## (101) face of alpha-cristobalite SiO₂ carrying 4.9 hydroxyls per square nanometre as single silanols, F atom (bonded to Si; accepting an H bond from O; one of 2 alike) of intact adsorbed SiF2, surface coverage 0.61 nm⁻²
HSE06 ΔSCF on r2SCAN+rVV10 geometries results
remark: its lab check passed, but had no case like this; at best metastable, as a reacted form is lower
core-level F 1s binding energy (from the vacuum level of the adsorbate-free surface, calibrated to one measured line): 691.66 eV

## fluorinated α-Al2O3(0001), with 5.1 terminal F and 5.1 bridging F per nm², surface F atom (bonded to 3 Al; 2.3 Å below the surface's top heavy atom; one of 7 alike)
PBEsol ΔSCF on r2SCAN+rVV10 geometries results
remark: its lab check passed, but had no case like this
core-level F 1s binding energy (from the vacuum level, calibrated to one measured line): 695.30 eV

## hydroxylated m-HfO₂(1̄11) with terminal and bridging OH coverages of 2.3 and 2.3 nm⁻², F atom (in F4HMoO; bonded to Mo; one of 2 alike) of the adsorbed product of the step O-MoF5* + H2O → O-MoF4(OH)* + HF (earlier: MoF6 binds at O-H and loses F as HF), surface coverage 0.76 nm⁻²
PBEsol ΔSCF on r2SCAN+rVV10 geometries results
remark: its lab check passed, but had no case like this; the product may have lower forms
core-level F 1s binding energy (from the vacuum level of the adsorbate-free surface, calibrated to one measured line): 690.39 eV